Computed values

## RuSe2Br6 (C2/m)
r²SCAN+rVV10 results
mh* (∥ c): 1.5 mₑ
hole eff. mass (b direction): 1.6 mₑ
effective mass of holes normal to the (100) plane: 2.3 mₑ

## NaAgCu2F8 (#82)
r²SCAN results
mh (∥ ab): 1.6 mₑ

## PaBr2Cl2 (#65)
r²SCAN+rVV10 results
mh* (∥ c): 2.9 mₑ

## BaPb2S3 (Immm)
r²SCAN+rVV10 results
hole eff. mass (b direction): 0.25 mₑ
mh* (∥ c): 0.53 mₑ
hole eff. mass (a direction): 0.61 mₑ

## RbKHgO (#44)
r²SCAN+rVV10 results
hole eff. mass (a direction): 0.53 mₑ
hole eff. mass (b direction): 1.9 mₑ

## hilgardite-3A (Ca2B5O9Cl·H2O) (#1)
r²SCAN results
hole effective mass at 5° from the b axis: 8.5 mₑ
hole effective mass at 18° from the c axis: 22 mₑ

## RaMnO2Br (#63)
r²SCAN+U results
mh* (∥ c): 2.0 mₑ
hole eff. mass (a direction): 18 mₑ

## Cs6Fe3Br14 (#1)
r²SCAN+U+rVV10 results
hole eff. mass (a direction): 9.4 mₑ

## Rb5CuP2 (P63/mmc)
r²SCAN+rVV10 results
mh (∥ ab): 2.4 mₑ
mh* (∥ c): 2.2 mₑ

## C16H12N2S (#2)
r²SCAN+rVV10 results
mh* (∥ c): 3.7 mₑ

## CsAuI2 (#12)
r²SCAN+rVV10 results
hole mass mh at 7 degrees from [101]: 1.1 mₑ
hole eff. mass (b direction): 1.9 mₑ
[10−1] hole mass: 2.2 mₑ

## KMgZnCl5 (#15)
r²SCAN+rVV10 results
hole mass mh at 9 degrees from [101]: 1.9 mₑ
hole eff. mass (b direction): 7.2 mₑ
hole mass mh at 13 degrees from [10−1]: 10 mₑ

## LiTl2RhCl6 (#164)
r²SCAN+rVV10 results
mh (∥ ab): 1.9 mₑ
mh* (∥ c): 4.3 mₑ

## La5AuSe8 (#82)
r²SCAN+rVV10 results
mh (∥ ab): 0.67 mₑ
mh* (∥ c): 27 mₑ

## LiCo2P3O10 (#11)
r²SCAN+U results
hole eff. mass (b direction): 3.6 mₑ
hole effective mass at 2° from the c axis: 33 mₑ

## Zr2CoIrAs2 (Pm)
r²SCAN results
hole eff. mass (b direction): 0.62 mₑ
hole eff. mass (a direction): 0.71 mₑ
hole effective mass mh* normal to the (001) plane: 6.6 mₑ

## MgInAlO4 (P4122)
r²SCAN results
mh (∥ ab): 1.5 mₑ
mh* (∥ c): 12 mₑ

## RbSrBrCl2 (#127)
r²SCAN+rVV10 results
mh (∥ ab): 2.7 mₑ
mh* (∥ c): 16 mₑ

## RbLiLu2O4 (#63)
r²SCAN results
mh* (∥ c): 1.8 mₑ
hole eff. mass (a direction): 3.1 mₑ

## Rb3AgHg2Cl8 (#164)
r²SCAN+rVV10 results
mh (∥ ab): 1.6 mₑ
mh* (∥ c): 12 mₑ

## C2H3CuO2 (#11)
r²SCAN+rVV10 results
hole eff. mass (a direction): 1.6 mₑ

## Rb4SnSiSe6 (#1)
r²SCAN+rVV10 results
hole mass mh at 13 degrees from [11−1]: 3.0 mₑ
hole mass mh at 7 degrees from [1−11]: 6.6 mₑ
hole mass mh at 16 degrees from [1−1−1]: 16 mₑ

## C3H18ClLaNO13P3 (#9)
r²SCAN+rVV10 results
effective hole mass along a direction tilted 17° from the normal to the b–c plane: 5.2 mₑ
hole eff. mass (b direction): 21 mₑ
hole effective mass at 17° from the c axis: 46 mₑ

## K2Ag2HgCl6 (#12)
r²SCAN+rVV10 results
hole effective mass at 12° from the c axis: 2.5 mₑ
hole eff. mass (b direction): 4.1 mₑ
effective hole mass along a direction tilted 12° from the normal to the b–c plane: 6.1 mₑ

## C15H15N5O4 (P-1)
r²SCAN+rVV10 results
hole mass mh at 6 degrees from [110]: 4.8 mₑ
hole effective mass mh* at 14° from [100]: 37 mₑ

## Li2TlInTe4 (#82)
r²SCAN+rVV10 results
mh (∥ ab): 0.72 mₑ
mh* (∥ c): 0.69 mₑ

## WMoSe2S2 (#156)
r²SCAN+rVV10 results
mh (∥ ab): 0.72 mₑ
mh* (∥ c): 4.8 mₑ

## Sr2OTe (#63)
r²SCAN+rVV10 results
hole eff. mass (a direction): 0.19 mₑ
mh* (∥ c): 1.6 mₑ
hole eff. mass (b direction): 2.0 mₑ

## CuSO4 (P21/m)
r²SCAN+rVV10 results
effective hole mass along a direction tilted 15° from the normal to the b–c plane: 5.1 mₑ
hole eff. mass (b direction): 5.8 mₑ
hole effective mass at 15° from the c axis: 40 mₑ

## C12H12ClFN2O3 (#2)
r²SCAN+rVV10 results
effective hole mass along a direction tilted 2° from the normal to the b–c plane: 1.3 mₑ
hole eff. mass (b direction): 11 mₑ

## Cs3Pb2PaTe6 (#12)
r²SCAN+rVV10 results
hole effective mass mh* at 3° from [100]: 0.64 mₑ
hole eff. mass (b direction): 0.78 mₑ
hole effective mass at 3° from the c* axis: 9.3 mₑ

## Li4TiIrO6 (#5)
r²SCAN results
hole eff. mass (b direction): 2.4 mₑ
effective hole mass along a direction tilted 3° from the normal to the b–c plane: 3.6 mₑ
hole effective mass at 3° from the c axis: 8.1 mₑ